According to rev-vdW-DF2 on r²SCAN+rVV10 geometries, one K adatom on free-standing monolayer 1H-MoS2 carrying a columnar O double substitution of S (remark: not checked against measurements) has a barrier to cross the sheet from its landing position of 9.26 eV.
According to RPBE on r²SCAN+rVV10 geometries, single Zr atom on Se-deficient freestanding monolayer 1T-HfSe2, one Se atom removed from the top surface (remark: not checked against measurements; may not be converged; a trap on the path costs more to leave; from below, a trap on the path costs more to leave; assumes that the spin changes freely) has an energy barrier for penetration through the sheet from above, measured from the landing site of 1.56 eV and a bottom-to-top penetration barrier (Eb) from the as-landed adsorbed state of 1.74 eV.
According to rev-vdW-DF2 on r²SCAN+rVV10 geometries, single Ca atom on S-deficient freestanding monolayer 1T-SnS2, one S atom removed from the top surface (remark: not checked against measurements; a trap on the path costs more to leave; from below, a trap on the path costs more to leave) has an energy barrier for penetration through the sheet from above, measured from the landing site of 0.96 eV and a bottom-to-top penetration barrier (Eb) from the as-landed adsorbed state of 1.48 eV.
At the r²SCAN+rVV10 on rev-vdW-DF2 geometries level, single Sr atom on free-standing monolayer 1H-TaS2 with one S of the top layer substituted by O (remark: not checked against measurements; noisy, as this method makes the sheet falsely magnetic) shows an energy barrier for penetration through the sheet from above, measured from the landing site of 4.35 eV and a bottom-to-top penetration barrier (Eb) from the as-landed adsorbed state of 3.74 eV.